Simulation summary

| compound | symmetry | system | method | result |
|---|---|---|---|---|
| LaYAl2O6 | R32 | -1% uniaxial strain along [0001] | GGA-PBE | a-axis length 5.380 Å; c-axis length 12.89 Å; mass density 5.825 g/cm3; avg. NN distance rNN 2.003 Å; shortest Al–neighbor distance in the first coordination shell 1.907 Å; first-shell Al bond distance (max.) 1.932 Å |
| Pt3Ir5Mo7W | Pm | +2% uniaxial strain parallel to [001] | GGA-PBE | theoretical E_gap 0.00 eV |